With DFT-PBEsol, we obtain for ZnZrBr6 (space group R-3) a me* of 0.84 m_e.
With DFT-PBE, we obtain for NaGaSe2 (space group I-42d) a me* of 0.21 m_e.
Calculations on NaSrLaWO6 (space group F-43m) with DFT-PBE (remark: doubtful) yield a me* of 0.71 m_e.
Calculations on CsAu (space group Pm-3m) with DFT-PBE yield a me* of 0.27 m_e.